compound; symmetry; case; theory; remark; result
ordered In1.5Al1.5NSb2; P3m1; -; DFT-LDA; -; density of states N(E) averaged over approximately E_F ± 0.4 eV 0.197 states/eV per atom
RuCo2NiSi8; Pmmm; ε_biax = +0.75% in the (001) plane; GGA-PBEsol; -; "density of states N(E) averaged over approximately E_F ± 0.4 eV 0.353 states/eV per atom; mean in-plane stress σ_∥ (positive = tensile) 1.681 GPa"
TiRh2CuAl8; Cmmm; -; GGA-PBE; -; density of states N(E) averaged over approximately E_F ± 0.4 eV 0.389 states/eV per atom
Al2B4N5As; P-3m1; -; PBE+D3(BJ); -; density of states N(E) averaged over approximately E_F ± 0.4 eV 0.238 states/eV per atom
CoNi3Si8; Cmmm; -; RPBE; -; density of states N(E) averaged over approximately E_F ± 0.4 eV 0.225 states/eV per atom
Au10CdSn; C2; under biaxial strain of +1.5% in the (001) plane, other dimensions fixed; GGA-PBE; -; "density of states N(E) averaged over approximately E_F ± 0.4 eV 0.297 states/eV per atom; energy relative to the unstrained structure 6.586 meV/atom; mean in-plane stress σ_∥ (positive = tensile) 3.687 GPa"
MoSn3S8; R-3m; -; r2SCAN+rVV10; -; density of states N(E) averaged over approximately E_F ± 0.4 eV 0.449 states/eV per atom
Si8C7Ge; P3m1; under 4 GPa; r²SCAN; -; density of states N(E) averaged over approximately E_F ± 0.4 eV 0.096 states/eV per atom
ordered Si1.5Ge0.5C; P63mc; -; DFT-LDA; -; density of states N(E) averaged over approximately E_F ± 0.4 eV 0.255 states/eV per atom
WRu3O8; P2/m; ε_biax = +1.5% in the (001) plane; GGA-PBEsol; doubtful: the average over energy may be far from the value at the Fermi level itself, and can even change the other way; density of states N(E) averaged over approximately E_F ± 0.4 eV 0.622 states/eV per atom
HfZrRuN3; P21/m; -; GGA-PBEsol; -; density of states N(E) averaged over approximately E_F ± 0.4 eV 0.331 states/eV per atom
Ru2Si; Pnma; -; GGA-PBE; -; density of states N(E) averaged over approximately E_F ± 0.4 eV 0.765 states/eV per atom
NiAsO3; R3c; -; GGA-PBEsol; not the ground state; "density of states N(E) averaged over approximately E_F ± 0.4 eV 0.331 states/eV per atom; spin polarization around the Fermi energy -8.50 %; largest atomic spin magnetic moment 1.451 μB"
MgNi2AgGe2; Pmn21; -; GGA-PBE; -; density of states N(E) averaged over approximately E_F ± 0.4 eV 0.407 states/eV per atom
VTa2NbO8; Cmm2; ε_biax = +1% in the (001) plane; GGA-PBEsol; -; "density of states N(E) averaged over approximately E_F ± 0.4 eV 0.392 states/eV per atom; spin polarization around the Fermi energy 28.47 %; largest atomic spin magnetic moment 1.960 μB; energy relative to the unstrained structure 2.410 meV/atom; mean in-plane stress σ_∥ (positive = tensile) 3.494 GPa"
Co3Ni2Si10; Immm; ε_biax = -2% in the (100) plane; GGA-PBE; doubtful: the k-mesh, or the interpolation on it, may be too coarse; density of states N(E) averaged over approximately E_F ± 0.4 eV 0.213 states/eV per atom